{"formula": "gas-phase reaction VCl → V + Cl", "xc": "PBE0-D3(BJ)", "V-Cl distance to the leaving ligand in the reactant [Å]": 2.205, "total Wiberg-Mayer bond order to the leaving ligand": 0.83, "relaxed force constant of the bond that breaks [N/m]": 194, "Bader charge on the leaving ligand in the reactant [e]": -0.69, "electronic dissociation energy to unrelaxed fragments [kJ/mol]": 461}